Calculated properties

formula & symmetry & system & functional & ionization energy [eV] \\
\hline
In3AlSb4 & I-42m & (110) surface, ending in Sb over 2 In, from the bulk band edges & r2SCAN+rVV10 & 4.79 \\
Sr2GaWO6 (011) & P21/c & half a plane of Ga termination above SrO2, from the bulk band edges & r2SCAN+U & 3.95 \\
BaZr2F10 (010) & C2/c & 2 F termination above BaF2, from the bulk band edges & r2SCAN & 9.19 \\
zircon-type europium arsenate (110) & - & 2 O termination above EuAs, from the bulk band edges & r2SCAN & 7.78 \\
chalcopyrite MgSnAs2 & I-42d & (101) surface, ending in half a plane of As over Mg, As and Sn, from the bulk band edges & r2SCAN+rVV10 & 4.78 \\
Sr3MnSn2O9 & P-3m1 & (10-12) surface, ending in half a plane of O over Sr3MnSn2O3, from the bulk band edges & r2SCAN+U & 6.73 \\
MgCdZn2S4 (001) & I-42m & half a plane of Zn termination above 2 S, from the bulk band edges & HSE06 & 6.57 \\
scheelite-type BaMoO4 & I41/a & (001) surface, ending in 2 O over BaMo, from the bulk band edges & r2SCAN & 7.28 \\
Al2GeO4F2 & Pnma & (110) surface, ending in half a plane of O over Al, O, O, GeF2, AlO, AlO, GeF2, O, O, Al and 2 O, from the bulk band edges & r2SCAN & 8.32 \\
barium zirconate (010) & Imma & ZrO2 termination above BaO, from the bulk band edges & r2SCAN & 5.70 \\
TaVO4 & P2/c & (010) surface, ending in 2 O over V, from the bulk band edges & HSE06 & 6.48 \\
CaCr2(PO4)2 (001) & P-1 & half a plane of Cr termination above O, from the bulk band edges & r2SCAN+U & 5.02 \\
Ba3Zr2MoO9 (100) & C2/m & half a plane of O termination above BaZrO, from the bulk band edges & r2SCAN+U & 4.88 \\
Ge3SeS2 (100) & P21/m & Ge termination above Se and GeS, from the bulk band edges & r2SCAN+rVV10 & 4.50 \\
CsAgO (101) & I4/mmm & half a plane of Cs termination above O, from the bulk band edges & HSE06 & 3.40 \\
Cd3Te2Se (010) & Cc & Cd termination above Te, from the bulk band edges & HSE06 & 5.86 \\
orthorhombic bismuth chromite (100) & - & 2 O termination above Bi, from the bulk band edges & HSE06 & 5.83 \\
Ruddlesden-Popper barium orthostannate (110) & I4/mmm & half a plane of O termination above Ba2SnO2, from the bulk band edges & HSE06 & 6.56 \\
h-BN & P63/mmc & (0001) surface, ending in BN over BN, from the bulk band edges & r2SCAN+rVV10 & 6.07 \\
Zn2GeSiAs4 (001) & I-4 & half a plane of As termination above ZnSi, from the bulk band edges & HSE06 & 5.53 \\
CaCoN3 & C2/m & (11-1) surface, ending in N over N and CaCoN, from the bulk band edges & HSE06 & 3.87 \\
Ag2PdF6 (101) & P42/mnm & AgF termination above F, from the bulk band edges & HSE06 & 7.62 \\
orthorhombic strontium zirconate (001) & Pnma & 2 O termination above O, from the bulk band edges & HSE06 & 6.97 \\
CuHg2BS4 (102) & I-4 & S termination above CuHg2BS, from the bulk band edges & HSE06 & 5.97 \\